DFT results

We ran DFT-r2SCAN on Zn2AuPd in P4/mmm and found that its cell volume per atom is 15 A^3/atom.
We ran r2SCAN+rVV10 shifted to the HSE06 gap on HgN2F2 in C2/m and found that its RI at 589 nm (vibration direction 44° from a) is 1.57, its b-axis refractive index at 589 nm is 1.58 and its refractive index at 37° from [001] at a wavelength of 589 nm is 1.66.
When LaScGe2O7 in C2 is calculated with DFT-r2SCAN, the hole effective mass along a direction 4° from [10−1] is 1.5 m_e, the hole effective mass along a direction 26° from [101] is 3.1 m_e and the mh* (∥ b) is 3.8 m_e.
When CrCuFr2Se4 in Fddd is calculated with r2SCAN+rVV10, the saturation magnetisation μ_0M_s is 0.045 T and the spin polarisation at the Fermi level is 94 %.